First-principles data

HSE06 gives Tl4ZrTe4 (P-1) a theoretical band gap of 0.9 eV.

PET-OMAD-S (machine-learned potential) gives V11Pt (Immm) a mean atomic volume of 13 A^3/atom.

PBEsol predicts that a neutral He interstitial in BaCoS2O8 (C2/m) (36-atom cell) has a theoretical HOMO-LUMO energy gap ΔE_HL of 0.339 eV.

r2SCAN predicts that the neutral Zr vacancy in La3ZrO (Pm-3m) (40-atom cell) has a density of states within about 0.4 eV of the Fermi energy of 0.964 states/eV per atom.

HSE06 gives the Mg2Rh2Al (100) surface (P4/mbm) (12.6 Å film) a work function φ of 3.4 eV.

LDA predicts that a two-dimensional (2D) nanosheet of TiHf2S6 (P-31m) (1 layer) has an EA of 5.7 eV.

PBEsol gives the Mg4GaSn5 (110) surface (P4/mmm) (7.1 Å film) a γ_surf of 0.6 J/m2.

r2SCAN gives a Cu substitutional on Zn (next to 4 S) in ordered Cd0.5Zn0.5S0.5Se0.5 (P-4m2) (1 in 8) a unit-cell edge length a of 4.077 angstrom, a lattice constant c of 11.48 angstrom, an average distance from the dopant site to its 4 nearest neighbors of 2.328 angstrom and a relative change in mean atomic volume of -0.562 %.

LDA predicts that a (010)-oriented slab of Cs2HOCl (about 9 Å thick (on the ordered crystal's own axes)) has a theoretical band gap of 3.2 eV.

HSE06 predicts that the ilmenite-type NaMnCl3 (0001) surface (12.3 Å film) (remark: doubtful: the result may have an error that comes from the set-up or the analysis) has a maximum site-projected spin moment of 4.612 μB.

r2SCAN gives CsKNaUCl6 (F-43m) a total magnetic moment per atom of 0.3 μ_B/atom.

PET-OMat-S+D3(BJ) (machine-learned potential) gives Ba2Ag2HfS5 (P-1) a mean atomic volume of 23 A^3/atom.